According to r2SCAN+rVV10, Hg3OI in C2/m has a ρ of 8.74 g/cm³ and a cohesive energy of 1.48 eV/atom.

At the r2SCAN level, SrNa2P6 in P6/mmm shows a ρ of 2.40 g/cm³, a formation energy with respect to competing phases of 48 meV atom⁻¹ and a cohesive energy of 3.25 eV/atom.